Calculated properties

r2SCAN, static, by perturbation theory run on KB₄N₄Cl (P3m1, No. 156) finished: powder average of the second-order non-linear coefficient d at zero frequency = 4.82 pm/V, maximum static SHG coefficient for parallel polarizations = 6.97 pm/V
GGA-PBEsol run on GaCd₂MgLi₂ (Pmma, No. 51), wavelength: 250, thickness: 10 finished: b* component in CIE L*a*b* color space = 1, chroma √(a*² + b*²) = 1, total solar absorptance of a smooth, flat surface = 20 %, daylight transmittance at a film thickness of 10 nm = 22 %, photon-energy span of the hyperbolic band = 0.00 eV, absolute reflectance anisotropy between polarizations at 250 nm = 3 points
r2SCAN+rVV10 run on PNS₂ (C222₁, No. 20) finished: volumetric mass density = 2.40 g cm⁻³, cohesive energy Ec = 3.80 eV atom⁻¹
r²SCAN run on Cd₄Ca₃Na (P4/mmm, No. 123) finished: volumetric mass density = 4.52 g cm⁻³, signed distance to the hull of all other phases (positive above) = 50 meV per atom, cohesive energy Ec = 1.73 eV atom⁻¹, density of states at the Fermi level = 0.61 per eV per atom
r2SCAN+rVV10 run on GePSe (C2, No. 5) finished: conduction-band density of states effective mass = 1.48 m₀, minimum directional electron effective mass = 0.70 m₀, largest principal value of the conduction-band effective mass tensor = 1.36 m₀, interband spacing to the next-higher band at the electron band edge = 0.92 eV, hole density-of-states effective mass = 1.59 m₀, mh* along the lightest direction = 0.85 m₀
r2SCAN+rVV10 run on NaGeBO₄ (R3c, No. 161) finished: mean atomic volume = 13.8 Å^3/atom
r2SCAN+rVV10 run on In2TeSe4 (I4/m) finished: heat of formation = -0.49 eV atom⁻¹
GGA-PBEsol run on ZrCuSnSb (P4/nmm) finished: electrical resistivity due to phonon scattering at 300 K along the least resistive direction = 25.60 uOhm cm, ratio of the largest to the smallest principal resistivity = 4.03, resistivity of a square wire of width 8 nm at 300 K = 78.7 uOhm cm
r²SCAN run on Hf2N2S (Immm) finished: ε(0) = 25.9
r²SCAN run on TaAuSr₂O₆ (I4/m, No. 87) finished: volumetric mass density = 7.88 g cm⁻³, signed distance to the hull of all other phases (positive above) = 127 meV per atom, cohesive energy Ec = 5.66 eV atom⁻¹
r²SCAN run on Ni2H (Pn-3m) finished: magnetic moment per atom = 0.33 μB per atom
HSE06 run on CsCrF6 (R-3) finished: calculated Eg = 2.79 eV
r²SCAN run on CaPb₄P₃O₁₃H (P3, No. 143) finished: volumetric mass density = 6.36 g cm⁻³, cohesive energy Ec = 5.04 eV atom⁻¹
vdW-DF-cx run on Sc₂OSI₂ (P2₁/m, No. 11) finished: mean atomic volume = 25.4 Å^3/atom
derived from harmonic phonons (r2SCAN+U, with PBEsol+U's Born charges) run on Li2VO3 (C2/c) finished: harmonic volumetric heat capacity at 298 K (r2SCAN+U) = 2.98 MJ/(m³·K)
r2SCAN+rVV10 run on BiSrBa (I4/mmm, No. 139) finished: volumetric mass density = 5.72 g cm⁻³, cohesive energy Ec = 3.26 eV atom⁻¹, density of states at the Fermi level = 0.213 per eV per atom